Q: What does r2SCAN give for the nitrogen–carbon complex (N_O–C_O) in monoclinic hafnium oxide (defect charge +2, O site with CN = 3, C1 point symmetry)?
A: The bond length C-N (at the defect) is 1.239 Å and the net spin moment is 1 μB.